We ran r2SCAN+rVV10 with HSE06 band edges on the Ba$_2$Nb$_5$O$_9$(001)/SrS(100) contact (remark: this method failed a lab check: a barrier's change between two metals on one substrate) and found that its electron barrier is 1.65 eV and its hole barrier is 1.77 eV.
When the PtSe$_2$(0001)/InGaN$_2$(010) [wurtzite (10-10)] contact is calculated with r2SCAN+rVV10 with HSE06 band edges (remark: this method failed a lab check: a barrier's change between two metals on one substrate), the electron barrier is 0.592 eV and the hole barrier is 1.00 eV.
When HfGe$_2$ on Si(001) is calculated with r2SCAN with HSE06 band edges, the electron barrier is 0.398 eV and the hole barrier is 0.721 eV.
When Pd(111) bonded to Al$_2$O$_3$(01$\bar{1}$2) (corundum type) is calculated with r2SCAN+rVV10 with HSE06 band edges, the electron barrier is 4.61 eV.
When ScSi on GaAs(001) is calculated with r2SCAN with HSE06 band edges (remark: this method failed a lab check: a barrier's change between two contacts on one III–V crystal; this method failed a lab check: a barrier's change between two nitrides or other such compounds on Si or Ge), the electron barrier is 0.342 eV and the hole barrier is 0.883 eV.
When the Hf$_2$Si(001)/CaO(100) contact is calculated with r2SCAN+rVV10 with HSE06 band edges (remark: this method failed a lab check: a barrier's change between two metals on one substrate), the electron barrier is 0.534 eV and the hole barrier is 4.78 eV.
We ran r2SCAN+rVV10 with HSE06 band edges on the TaS$_2$(0001)/hexagonal GaN(0001)A contact, fit 2 (remark: this method failed a lab check: a barrier's change between two metals on one substrate) and found that its electron barrier is 0.562 eV and its hole barrier is 2.64 eV.
When LaSi2 on CdZnTe2(110) is calculated with r2SCAN with HSE06 band edges (remark: this method failed a lab check: a barrier's change between two contacts on one III–V crystal; this method failed a lab check: a barrier's change between two nitrides or other such compounds on Si or Ge), the electron barrier is 0.416 eV and the hole barrier is 1.06 eV.
When Fm-3m HfN(100) on Fm-3m MgO(100) is calculated with r2SCAN+rVV10 with HSE06 band edges (remark: this method failed a lab check: a barrier's change between two metals on one substrate), the electron barrier is 1.89 eV and the hole barrier is 4.80 eV.
We ran r2SCAN+rVV10 with HSE06 band edges on P42/mnm V8N(110) on P63/mmc K3Sb(10-11) (remark: this method failed a lab check: a barrier's change between two metals on one substrate) and found that its electron barrier is -0.143 eV and its hole barrier is 1.01 eV.
When the LaZn(111)/AlN(0001)A contact, fit 2 is calculated with r2SCAN+rVV10 with HSE06 band edges (remark: this method failed a lab check: a barrier's change between two metals on one substrate), the electron barrier is 2.73 eV and the hole barrier is 2.91 eV.
We ran r2SCAN+rVV10 with HSE06 band edges on Im-3m W(110) on C2/c SrGa4O7(001) (remark: this method failed a lab check: a barrier's change between two metals on one substrate) and found that its electron barrier is 0.658 eV and its hole barrier is 3.72 eV.
We ran r2SCAN+rVV10 with HSE06 band edges on the TiAl$_3$(112)/cubic ZnS(110) contact (remark: this method failed a lab check: a barrier's change between two metals on one substrate) and found that its electron barrier is 1.13 eV and its hole barrier is 2.27 eV.
We ran r2SCAN with HSE06 band edges on Ir on GaP(110) (remark: this method failed a lab check: a barrier's change between two contacts on one III–V crystal; this method failed a lab check: a barrier's change between two nitrides or other such compounds on Si or Ge) and found that its electron barrier is 1.24 eV and its hole barrier is 0.997 eV.
We ran r2SCAN+rVV10 with HSE06 band edges on P42/mnm TaO2(110) on P63/mmc Na3Sb(0001) (remark: this method failed a lab check: a barrier's change between two metals on one substrate) and found that its electron barrier is 0.752 eV and its hole barrier is 0.135 eV.
We ran r2SCAN+rVV10 with HSE06 band edges on the Pt(111)/ZnTe(110) contact, fit 2 (remark: this method failed a lab check: a barrier's change between two metals on one substrate) and found that its electron barrier is 0.955 eV and its hole barrier is 1.08 eV.
We ran r2SCAN with hybrid band edges on an a-Y$_{0.6}$Si$_{0.4}$O$_{1.7}$ gate dielectric on GaN (remark: a learned potential made the glass; this method failed a lab check: barrier for electrons) and found that its electron barrier is 2.42 eV.
When the Fe$_4$N(110)/CuGaS$_2$(110) contact is calculated with r2SCAN+rVV10 with HSE06 band edges (remark: this method failed a lab check: a barrier's change between two metals on one substrate), the electron barrier is 1.24 eV and the hole barrier is 0.939 eV.
We ran r2SCAN+rVV10 with HSE06 band edges on the Ta$_2$N(10$\bar{1}$0)/AlPO$_4$(10$\bar{1}$0) contact (remark: this method failed a lab check: a barrier's change between two metals on one substrate) and found that its electron barrier is 0.420 eV and its hole barrier is 7.42 eV.
We ran r2SCAN with HSE06 band edges on Re on InAs(001) (remark: this method failed a lab check: a barrier's change between two contacts on one III–V crystal; this method failed a lab check: a barrier's change between two nitrides or other such compounds on Si or Ge) and found that its electron barrier is -0.322 eV and its hole barrier is 0.571 eV.
We ran r2SCAN with HSE06 band edges on Ti on GaP(110) (remark: this method failed a lab check: a barrier's change between two contacts on one III–V crystal; this method failed a lab check: a barrier's change between two nitrides or other such compounds on Si or Ge) and found that its electron barrier is 1.24 eV and its hole barrier is 0.991 eV. As measured, Ti on GaP has a Schottky barrier for electrons of 1.12 eV (300 K, n-type, highest reported value) and a Schottky barrier for holes of 1.03 eV ((110) face, laterally homogeneous, image-force corrected, I/V).
When the Cu(111)/MgSiN$_2$(100) contact is calculated with r2SCAN+rVV10 with HSE06 band edges (remark: this method failed a lab check: a barrier's change between two metals on one substrate), the electron barrier is 3.16 eV and the hole barrier is 2.42 eV.
When the Ir(100)/BaSnO$_3$(100) contact, fit 2 is calculated with r2SCAN+rVV10 with HSE06 band edges (remark: this method failed a lab check: a barrier's change between two metals on one substrate), the electron barrier is 0.403 eV and the hole barrier is 2.18 eV.
When Ca on BeTe(110) is calculated with r2SCAN with HSE06 band edges (remark: this method failed a lab check: a barrier's change between two contacts on one III–V crystal; this method failed a lab check: a barrier's change between two nitrides or other such compounds on Si or Ge), the electron barrier is 0.451 eV and the hole barrier is 1.96 eV.